First-principles data

At the r²SCAN+U shifted to the HSE06 gap level, MnCoLa2O6 (P2_1/c) shows a calculated onset above band gap of 0.60 eV, an onset of direct absorption at 10 per μm of 3.08 eV, a direct absorption at 589 nm of 0.00 per μm and an efficiency of an ideal solar cell 0.5 μm thick by direct absorption of 3.2 %. According to r²SCAN + SOC, C12H12FeO6 (P21/c) has an orbital moments (spins along [−0.89 0 1], Fe) of 0.043 μB and an orbital moments (spins along b, Fe) of 0.032 μB. At the r2SCAN meta-GGA level, Sn6Co3Fe2Mn (P2/m) shows a net moment of 0.00 μB per atom. At the r2SCAN meta-GGA level, Ga2Pt3Ni3 (Pmmm) shows a mean Bader charge (Ni) of 0.17 e, a mean Bader charge (Pt) of -0.70 e and a mean Bader charge (Ga) of 0.80 e.